DFT results

formula, space group, theory, result
monoclinic PdYZn, No. 12, DFT-r2SCAN, Bader partial charge averaged over Y sites 1.67 e; Bader partial charge averaged over Pd sites -1.32 e; Bader partial charge averaged over Zn sites -0.35 e
Th3P4-type As4Pa3, -, DFT-r2SCAN, Bader partial charge averaged over Pa sites 1.76 e; Bader partial charge averaged over As sites -1.32 e